ordered GeS$_{0.25}$Se$_{0.5}$Te$_{0.25}$ [Pm, monoclinic] / rev-vdW-DF2 / isotropic shear modulus μ (Hill approximation): 18.30 GPa / Young's modulus (Voigt–Reuss–Hill average): 45.42 GPa / Poisson's ratio from the Hill-averaged bulk and shear moduli: 0.241
NiFe [P-6m2], neutral Ni-on-Fe antisite, 36-atom cell, Ni-rich / rSCAN (remark: doubtful: it includes the strain energy of another functional's geometry) / defect formation enthalpy ΔH$_{f}$: -0.40 eV
Ga2Al3NP4 [Cm] / GGA-PBEsol / lowest optical-branch frequency at the BZ center (negative for an imaginary mode): 91.12 cm^-1
trirutile Fe$_{2}$TeO$_{6}$(001), 13.4 Å slab / PBE+U (remark: not the ground state) / largest local magnetic moment (spin contribution): 4.121 μ_B
PtSeTe [P3m1] / GGA-PBE / DOS within ~0.2 eV of E$_{F}$: 0.322 states/eV per atom / mean carrier speed at the Fermi energy: 5.047 10⁵ m/s
LiBr, (001) thin film, approximately 14 Å thick, with Cu on the outermost Li sites / GGA-PBEsol / mean nearest-neighbour (NN) spacing: 2.572 Å / vertical height h between the lowest and highest atoms: 11.01 Å / distance from a substituent to the closest unsubstituted atom of the slab: 2.444 Å
ordered Hf$_{0.5}$Ti$_{0.5}$O$_{2}$(010) [Pc, monoclinic], 15.8 Å slab / optB88-vdW (remark: doubtful: it includes the strain energy of another functional's geometry) / surface energy γ: 0.98 J m⁻²
BaTeO$_{4}$ [I4$_{1}$/a, tetragonal] / GGA-PBEsol / C$_{44}$: 24.05 GPa / maximum zone-centre vibrational frequency of the computational cell: 764.1 cm^-1 / Poisson's ratio from the Hill-averaged bulk and shear moduli: 0.327 / aggregate compressional wave velocity V$_{P}$: 4.166 km s⁻¹ / polycrystalline shear wave velocity: 2.114 km s⁻¹ / Debye temperature Θ$_{D}$ from the average sound velocity: 276.3 K
Cd2SnO4, (010) film, about 10 Å thick / GGA-PBEsol / CBM depth below vacuum: 5.27 eV
ordered Mg$_{0.25}$Cd$_{0.5}$Zn$_{0.25}$Te [Amm2, orthorhombic], Bi substitutional on Te (next to 2 Cd, 1 Mg and 1 Zn), 1 out of 16 / r²SCAN (remark: doubtful: the moment doesn't fit the electron count, so bands are partly filled on this k-mesh) / total spin moment m$_{s}$ of the cell: 0.752 μ_B / largest local magnetic moment (spin contribution): 0.135 μ_B
Ga3AlAs4 [Cm], (010) surface, 10.2 Å film / GGA-PBE / computed bandgap energy: 0.85 eV; vs experiment: Ga0.75Al0.25As (alloy, F-43m): band gap 1.81 eV (film, 300 K, direct, reflectivity)
ordered Ta$_{0.5}$Nb$_{0.5}$C [P$\bar{6}$m2, hexagonal], Mo substitutional on Nb, 1 out of 9 / PET-OMat-S (machine-learned potential) / substitution energy: -0.29 eV